Calculated properties

Mn_5 cluster on TiN(111) with F at 100% of the next-layer N sites; r²SCAN+rVV10 (remark: an idealized termination; this method missed its lab check; reactions weren't searched for, so a lower one may exist); energy of a surface-bond-breaking form relative to the ground-state intact form: -0.74 eV
In_2 adsorbed on C54-phase TiSi2(001), clean surface; r²SCAN+rVV10 (remark: the thin slab distorts; the surface is metastable, as it has a lower form; this method missed its lab check; reactions weren't searched for, so a lower one may exist); energy of a surface-bond-breaking form relative to the ground-state intact form: -0.08 eV